Task: estimate the r2SCAN meta-GGA result for Nb3P2 in Pnma.
Answer: number of 4d electrons per niobium atom in filled states 4.4, niobium 4d band centre (filled states only, Fermi level at zero) -2.96 eV, number of 3p electrons per phosphorus atom in filled states 3.5 and phosphorus 3p band centre (filled states only, Fermi level at zero) -4.76 eV

Q: What does r2SCAN meta-GGA give for Al4PtY in Cmcm?
A: The spectral width of the hyperbolic regime is 0.00 eV and the average imaginary part of the interband relative permittivity (800–2500 nm) is 34.

Q: What does r2SCAN meta-GGA give for VAl12 in Im-3?
A: The mean V Bader volume is 14.7 Å^3 and the mean Al Bader volume is 16.5 Å^3.

Task: estimate the r²SCAN + spin-orbit coupling result for Bi3LuO4Cl4 in Amm2.
Answer: energy separation of the spin-split valence bands 10 meV, spin-splitting parameter α of the valence band 0.30 eV Å, CB spin splitting 25 meV and conduction-band spin-splitting coefficient α 0.50 eV Å

Q: What does r2SCAN meta-GGA give for Pd5Sb2Te2 in C2/m?
A: The optical reflectivity R at 450 nm is 57 %, the optical reflectivity R at 550 nm is 61 %, the optical reflectivity R at 633 nm is 65 % and the optical reflectivity R at 650 nm is 66 %.

Task: estimate the r2SCAN meta-GGA result for Zn2AuCaSi in I4mm.
Answer: calculated E_gap 0.00 eV

Task: estimate the r2SCAN meta-GGA result for Au3Ag3Mg10 in P-62m.
Answer: plasma frequency ω_p 5.11 eV, root mean square (RMS) electron velocity on the Fermi surface 7.89 ×10⁵ m/s, electrical resistivity times electron MFP 16.2 ×10⁻¹⁶ Ω m², lowest Drude plasma frequency 4.67 eV, highest plasma frequency ω_p in any direction 5.90 eV and resistivity–mean free path product along the best axis 12.8 ×10⁻¹⁶ Ω m²

Q: What does r2SCAN meta-GGA give for Pt2RhTa3 in P4/mmm?
A: The volume-normalised absorption cross-section of a small spherical particle in water over 400–700 nm is 13 μm²/μm³ and the volume-normalised absorption cross-section of a small spherical particle in water over 700–1350 nm is 4.9 μm²/μm³.

Q: What does r²SCAN shifted to the HSE06 gap give for Bi2CaB4O10 in P-1?
A: The long-wavelength index of refraction is 1.91, the high-frequency dielectric constant is 3.63, the RI at 589 nm is 1.94, the Δn (long-wavelength limit) is 0.061, the optical birefringence at 589 nm is 0.065 and the Abbe value is 33.

Task: estimate the r2SCAN meta-GGA result for PtNa2S2 in Cmc2_1.
Answer: mean Na Bader volume 9.4 Å^3, mean Pt Bader volume 24.4 Å^3 and mean S Bader volume 28.4 Å^3

Q: What does r2SCAN meta-GGA give for SnPt2La5 in I4/mcm?
A: The electric field gradient V_zz at Sn is -3.79 ×10²¹ V/m² and the Sn quadrupolar asymmetry parameter η_Q is 0.00.

Task: estimate the r2SCAN meta-GGA result for Ba4LaSn3O12 in Im-3m.
Answer: optical reflectivity R at 450 nm 11 %, optical reflectivity R at 550 nm 9 %, optical reflectivity R at 633 nm 9 % and optical reflectivity R at 650 nm 8 %

Q: What does r²SCAN+rVV10 give for InCuKCl5 in C2/c?
A: The electric field gradient V_zz at K is 2.30 ×10²¹ V/m², the K quadrupolar asymmetry parameter η_Q is 0.30, the absolute value of eQV_zz/h at the potassium nucleus is 3.35 MHz, the highest K NQR frequency is 1.70 MHz, the electric field gradient V_zz at Cu is 0.89 ×10²¹ V/m² and the Cu quadrupolar asymmetry parameter η_Q is 0.84.

Q: What does r2SCAN meta-GGA give for Sr10Ca in C2/m?
A: The worst-axis resistivity scaling figure of merit ρ_0 × λ is 31.9 ×10⁻¹⁶ Ω m² and the spin polarisation of the current is 14 %.

Q: What does r2SCAN meta-GGA give for Pt3Mg2La3 in P6_3/mcm?
A: The ε″ (interband, 3 eV) is 11 and the ε″ (interband, 5 eV) is 7.3.

Task: estimate the r2SCAN meta-GGA result for In6Zr5Hf in Immm.
Answer: bare intraband plasma frequency ħω_p 4.71 eV, lowest of the three principal unscreened plasma energies 3.97 eV, lowest volume plasmon energy E_p 14.29 eV, total solar absorptance of an opaque surface 47 %, T_vis of a 10 nm film 29 % and spectral width of the hyperbolic regime 0.00 eV

Q: What does r²SCAN+rVV10 give for In2BiRbBr6 in R3?
A: The band center ε_5s − E_VBM of occupied In states is -2.17 eV, the number of 5p electrons per indium atom in filled states is 0.8, the number of 4p electrons per bromine atom in filled states is 5.4 and the band center ε_4p − E_VBM of occupied Br states is -2.07 eV.

Task: estimate the r²SCAN+rVV10 result for Rb2Ba3US6 in C2/m.
Answer: conduction-band density-of-states effective mass 6.7 m0, CB effective density of states at 300 K 4.3e+20 cm⁻³, energy of the next same-spin conduction band above the lowest conduction band 0.04 eV, effective mass (holes) 20 m0, density-of-states mass m_d* for holes 11 m0 and VB effective density of states at 300 K 8.6e+20 cm⁻³

Q: What does r2SCAN meta-GGA give for recoil-free γ-ray resonance absorption by gadolinium-155 in tetragonal NbGdO4?
A: The gadolinium isomer shift δ_IS (rel. to source in SmPd3 matrix) is 0.56 mm/s, the electric quadrupole interaction parameter eQV_zz for gadolinium is -1.93 mm/s, the electric field gradient V_zz at Gd is -4.37 ×10²¹ V/m² and the Gd quadrupolar asymmetry parameter η_Q is 0.00.

Task: estimate the r2SCAN meta-GGA result for YbPdIn4 in Cmcm.
Answer: plasma frequency ω_p 4.46 eV, root mean square (RMS) electron velocity on the Fermi surface 6.32 ×10⁵ m/s, electrical resistivity times electron MFP 16.5 ×10⁻¹⁶ Ω m², lowest Drude plasma frequency 3.61 eV, highest plasma frequency ω_p in any direction 5.21 eV and resistivity–mean free path product along the best axis 12.5 ×10⁻¹⁶ Ω m²

Task: estimate the r2SCAN meta-GGA result for WNiP in P-62m.
Answer: worst-axis resistivity scaling figure of merit ρ_0 × λ 16.2 ×10⁻¹⁶ Ω m²

Task: estimate the r²SCAN+rVV10 result for Y2Te5 in Cmcm.
Answer: ε″ (interband, 0.5 eV) 24, ε″ (interband, 0.75 eV) 14, ε″ (interband, 1 eV) 6.5, ε″ (interband, 1.25 eV) 4.7, ε″ (interband, 1.5 eV) 3.7 and ε″ (interband, 2 eV) 2.8

Q: What does r2SCAN meta-GGA give for Cs2PdN12 in P2_1/c?
A: The bandgap (r2SCAN, SOC not included) is 1.91 eV.

Task: estimate the r2SCAN meta-GGA result for Cr2AsP in Pmmn.
Answer: E_f -0.49 eV atom⁻¹

Task: estimate the r2SCAN meta-GGA result for NbO2F in P-1.
Answer: m_h at 5° to [100] 1.1 m0 and hole effective mass m_h* at 17° to the [01−1] axis 3.1 m0

Task: estimate the r2SCAN meta-GGA result for GaZn2SrSi in Imm2.
Answer: compression modulus 64 GPa

Q: What does r2SCAN meta-GGA give for o-MAX AlMo2TiC2?
A: The mean Ti Bader volume is 7.6 Å^3, the mean Mo Bader volume is 15.5 Å^3, the mean Al Bader volume is 13.1 Å^3 and the mean C Bader volume is 10.4 Å^3.

Task: estimate the r²SCAN+U result for MnRb2CsO4 in I-42m.
Answer: ΔE to next VB (same spin) 0.00 eV

Task: estimate the r2SCAN meta-GGA result for Ga5ZnMg2 in Pbam.
Answer: electric field gradient V_zz at Mg 0.04 ×10²¹ V/m², Mg quadrupolar asymmetry parameter η_Q 0.44, absolute value of eQV_zz/h at the magnesium nucleus 0.214 MHz, highest Mg NQR frequency 0.062 MHz, electric field gradient V_zz at Zn 0.52 ×10²¹ V/m² and Zn quadrupolar asymmetry parameter η_Q 0.20

Task: estimate the HSE06 hybrid DFT result for PdNiLiO4 in Imma.
Answer: calculated E_gap 2.07 eV

Q: What does r²SCAN+rVV10 give for CuP15 in P-1?
A: The elastic stiffness C24 is 11.5 GPa, the elastic stiffness C25 is -4.4 GPa, the elastic stiffness C26 is 38.0 GPa, the elastic stiffness C34 is -2.6 GPa, the elastic stiffness C35 is -3.5 GPa and the elastic stiffness C36 is 6.2 GPa.

Task: estimate the r2SCAN meta-GGA result for GaAu2 in P2_1/m.
Answer: volume-normalised absorption cross-section of a small spherical particle in water over 400–700 nm 16 μm²/μm³ and volume-normalised absorption cross-section of a small spherical particle in water over 700–1350 nm 3.8 μm²/μm³